| Crystal | Space group | Case | Functional | Result | experiment |
|---|---|---|---|---|---|
| EuGaO3 | C2/m | +1.6% uniaxial strain along [100] | PBEsol | density of states within about 0.2 eV of the Fermi level 0.875 states/eV per atom; spin polarisation near the Fermi level 100 %; largest spin moment on one atom 5.973 μB; energy relative to the unstrained cell 1.278 meV/atom; uniaxial stress, positive in tension 1.883 GPa | - |
| NbMoN2 | P-6m2, #187 | pressurized to 20 GPa | SCAN | density of states within about 0.2 eV of the Fermi level 0.327 states/eV per atom | - |
| Co3Sn3Si | Cm, #8 | +1% equibiaxial strain in (001) | PBEsol | density of states within about 0.2 eV of the Fermi level 0.625 states/eV per atom; energy relative to the unstrained cell 1.707 meV/atom; mean in-plane stress, positive in tension 1.623 GPa | - |
| TiVO4 | Cmmm, #65 | +1.5% equibiaxial strain in (100) | WC | density of states within about 0.2 eV of the Fermi level 0.520 states/eV per atom; spin polarisation near the Fermi level 99.64 %; largest spin moment on one atom 0.851 μB | - |
| TaVN | P4/nmm, #129 | - | LDA | density of states within about 0.2 eV of the Fermi level 0.414 states/eV per atom | - |
| rock-salt ZrN | Fm-3m | -1% uniaxial strain along [110] | PW91 | density of states within about 0.2 eV of the Fermi level 0.333 states/eV per atom; mean Fermi velocity 10.18 10⁵ m/s; energy relative to the unstrained cell 1.186 meV/atom; uniaxial stress, positive in tension -3.300 GPa | - |
| TiTaC2 | C2/m | +2.25% uniaxial strain along [001] | r2SCAN | density of states within about 0.2 eV of the Fermi level 0.275 states/eV per atom; energy relative to the unstrained cell 8.479 meV/atom; uniaxial stress, positive in tension 11.35 GPa | - |
| GaSe | P63/mmc | +3% biaxial strain in the (11-20) plane, other dimensions held | PBE | density of states within about 0.2 eV of the Fermi level 0.321 states/eV per atom; energy relative to the unstrained cell 15.64 meV/atom; mean in-plane stress, positive in tension 3.784 GPa | - |
| PdNiGe2 | Pmn2_1, #31 | - | PBEsol | density of states within about 0.2 eV of the Fermi level 0.269 states/eV per atom | - |
| Cu2ZrP2 | P-3m1, #164 | - | LDA | density of states within about 0.2 eV of the Fermi level 0.141 states/eV per atom | - |
| VSn2PtS8 | - | ultrathin sheet, +1.6% in-plane biaxial strain | PBE | density of states within about 0.2 eV of the Fermi level 0.255 states/eV per atom; spin polarisation near the Fermi level 99.65 %; largest spin moment on one atom 0.907 μB | - |
| CsCl-type iron rhodium | - | -3% equibiaxial strain in (001) | r2SCAN | density of states within about 0.2 eV of the Fermi level 0.761 states/eV per atom; mean Fermi velocity 3.464 10⁵ m/s; spin polarisation near the Fermi level -75.46 %; largest spin moment on one atom 3.355 μB; energy relative to the unstrained cell 19.94 meV/atom; mean in-plane stress, positive in tension -7.509 GPa | unstrained FeRh (CsCl type, Pm-3m): ordered moment = 3.2 μB (for Fe, ferromagnetic phase, above transition, neutron diffraction) |
| LaRhAs | I41md | -1.5% uniaxial strain along [110] | PW91 | density of states within about 0.2 eV of the Fermi level 0.541 states/eV per atom | - |
| Pt3Fe | Pm-3m, #221 | cell parameters taken from Ni3Fe | LDA | density of states within about 0.2 eV of the Fermi level 1.373 states/eV per atom; mean Fermi velocity 3.996 10⁵ m/s; spin polarisation near the Fermi level 11.53 %; largest spin moment on one atom 1.107 μB | unstrained Pt3Fe (Cu3Au type, Pm-3m): ordered moment = 3.3 μB (for Fe, atomically ordered, neutron diffraction) |
| ordered PbGeSe1.5Te1.5 | Cm, #8 | -1.5% equibiaxial strain in (001) | LDA | density of states within about 0.2 eV of the Fermi level 0.515 states/eV per atom; energy relative to the unstrained cell 1.648 meV/atom; mean in-plane stress, positive in tension -0.654 GPa | - |
| AgAuSn | I4/mmm, #139 | +3% [110] uniaxial strain | PBEsol | density of states within about 0.2 eV of the Fermi level 0.346 states/eV per atom; uniaxial stress, positive in tension 2.352 GPa | - |